C₈H₁₁Cl₂CuN₂ (P1̄) by r2SCAN+rVV10 => formation energy from the elements -0.19 eV/atom
Ag3Sc3ZrTe8 (R-3m) by r2SCAN+rVV10 => formation energy from the elements -0.89 eV/atom
Rb₃OsO₆H₂ (P2₁/m) by r2SCAN meta-GGA => formation energy from the elements -1.46 eV/atom
FeCo7 (Cmmm) by r2SCAN meta-GGA => formation energy from the elements -0.01 eV/atom
In₄Ir₂Zr₅ (Pbam) by r2SCAN meta-GGA => formation energy from the elements -0.68 eV/atom
IrHf₂Ge₂ (C2/m) by r2SCAN meta-GGA => formation energy from the elements -0.77 eV/atom
AuZnIn2 (Amm2) by r2SCAN meta-GGA => formation energy from the elements -0.14 eV/atom
Y₄Sb₃Te (Pm3̄m) by r2SCAN+rVV10 => formation energy from the elements -1.48 eV/atom
Pt₆RhMo (C2/m) by r2SCAN meta-GGA => formation energy from the elements -0.20 eV/atom
Au₅Ba₆Ge (Cmmm) by r2SCAN meta-GGA => formation energy from the elements -0.73 eV/atom
RbI3O8 (P-4) by r2SCAN+rVV10 => formation energy from the elements -0.59 eV/atom
SnAg₂SrSe₂S₂ (C2) by r2SCAN+rVV10 => formation energy from the elements -0.84 eV/atom
Ti₂F₁₃ (P1̄) by r2SCAN+rVV10 => formation energy from the elements -2.33 eV/atom
MoTl₄F₇ (C2/m) by r2SCAN+U => formation energy from the elements -2.20 eV/atom
Mn2VF8 (I-42m) by r2SCAN+U => formation energy from the elements -2.92 eV/atom
CdNaCl₃ (R3̄) by r2SCAN+rVV10 => formation energy from the elements -1.71 eV/atom